Q: What does DFT-r2SCAN give for Be4Fe3RuSi4 (Imm2, No. 44)?
A: The density is 5.776 g/cm³, the mean distance to the nearest neighbour is 2.319 Å, the lattice constant a is 4.023 Å, the lattice constant b is 8.044 Å, the lattice constant c is 7.410 Å and the mean distance from Ru to its 10 nearest neighbours is 2.405 Å.

Q: What does r²SCAN+D3(BJ) give for titanium tritelluride (P2_1/m, No. 11)?
A: The density is 6.605 g/cm³, the mean distance to the nearest neighbour is 2.809 Å, the lattice constant a is 5.889 Å, the lattice constant b is 3.744 Å, the lattice constant c is 9.957 Å and the β of the conventional cell is 99.45 °.